Task: estimate the r2SCAN meta-GGA result for Sc2GaB2 (Pmm2).
Answer: magnetic moment 0.0 μB per atom

Task: estimate the r²SCAN+rVV10 result for GdBrCl (P6₃mc).
Answer: magnetic moment 0.0 μB per atom

Q: What does r²SCAN+U give for Cu₄VO₄ (copper vanadium oxide) (C2/m)?
A: The magnetic moment is 0.0 μB per atom.

Task: estimate the r2SCAN meta-GGA result for Ruddlesden-Popper Sr3Cr2O7 (I4/mmm).
Answer: magnetic moment 0.0 μB per atom

Task: estimate the r²SCAN+rVV10 result for Nb₂S₅ (niobium sulfide) (P2₁/m).
Answer: magnetic moment 0.0 μB per atom

Task: estimate the vdW-DF-cx result for SiS₂ (P2₁/c).
Answer: magnetic moment 0.0 μB per atom

Q: What does r²SCAN+U give for Co₂As₂O₇ (P1)?
A: The magnetic moment is 0.0 μB per atom.

Task: estimate the r²SCAN+U result for ZnFeInO₄ (zinc iron indium oxide) (R3m).
Answer: magnetic moment 0.0 μB per atom

Task: estimate the r²SCAN+rVV10 result for PdSeO₃ (P2₁/m).
Answer: magnetic moment 0.0 μB per atom

Task: estimate the r2SCAN meta-GGA result for the Ni-Pd compound NiPd₇ (Fm3̄m).
Answer: magnetic moment 0.4 μB per atom

Q: What does r2SCAN meta-GGA give for LiV2Mo4N8 (Pbam)?
A: The magnetic moment is 0.0 μB per atom.

Q: What does r²SCAN+rVV10 give for NbMoMn₃P₅ (niobium molybdenum manganese phosphide) (C222₁)?
A: The magnetic moment is 0.0 μB per atom.

Q: What does r²SCAN+rVV10 give for HfTa₂O₇ (hafnium tantalum oxide) (Cm)?
A: The magnetic moment is 0.0 μB per atom.

Task: estimate the r²SCAN+rVV10 result for CoSi₂Bi (P2₁/m).
Answer: magnetic moment 0.0 μB per atom

Task: estimate the r2SCAN meta-GGA result for Zr₃O (zirconium oxide) (Cccm).
Answer: magnetic moment 0.0 μB per atom

Task: estimate the r2SCAN meta-GGA result for the Zr-V-Pd-Pb compound Zr₃VPd₄Pb₄ (P4̄3m) (remark: the magnetic order is undecided).
Answer: magnetic moment 0.1 μB per atom